ordered Sc0.75In0.25N (space group P21/m)
functional: PET-OMat-S+D3(BJ) (machine-learned potential)
total-energy difference E − E(ordered P2/m): -7.907 meV per atom